Simulation summary

β-silicon carbide, Li_Si, neutral defect with 3 unpaired electrons; PBEsol (partly with r2SCAN force constants) + T-matrix and Boltzmann transport (remark: the same calculation in r2SCAN missed its lab check; leaves out scattering by the defect's spin or reorientation; may not be converged in the phonon mesh; the change in the bonds probably reaches beyond the atoms calculated; rough, as it's largely extrapolated to long waves; from a small supercell, whose images affect the defect strongly); lattice thermal conductivity at 300 K (1e21 defects/cm³): 80.7 W/(m K)